Simulation summary

SiO2 (Pna21), (010) surface, 10.7 Å film by rigid-ion Morse (force field) (remark: doubtful) => surface energy per unit area 2.02 J/m^2 [experimental value: SiO2 (phase not stated): mean surface energy = 0.307 J/m² (silica)]